First-principles data

- am-InGaZnO4, O atom (bonded to 1 In, 1 Ga and 2 Zn; 2.85 Å from the defect) at an O vacancy holding one H (charge -1; as H on metal; the missing O was bonded to 2 In, 1 Ga and 1 Zn; nearest metals Zn at 1.6 Å, Ga at 2.2 Å, In at 2.4 Å, Ga at 3.1 Å and In at 3.3 Å): LAK on r2SCAN geometries (remark: such values missed their lab check; a learned potential made the glass; metals trap two of the electrons, and in HSE06 such forms are almost never as stable as charge +1) C_Q(¹⁷O) 2.50 MHz